Ti2TaC2Si (space group P-6m2) (+0.8% uniaxial strain along [11-20]) was studied in SevenNet-0 (machine-learned potential), where its volume per atom equals 12 Å³ per atom.

TiZrSr2O6 (space group Pmm2) was studied in HSEsol, where its calculated minimum direct band gap equals 4.385 eV.